Simulation summary

compound  space group  system  method  average electron effective mass [m0]
BaLaNO  R3m  biaxial ε_∥ = -1.6%, (0001) plane  HSE  0.56
Sn2H2Cl4  P2_1/c  under 0.5 GPa  rVV10  1.27
In3GaAl2As6  Cm  biaxial ε_∥ = +1.2%, (001) plane  GGA-PBEsol  0.03
Ca2CdO3  Immm  -  r2SCAN+D3(BJ)  0.36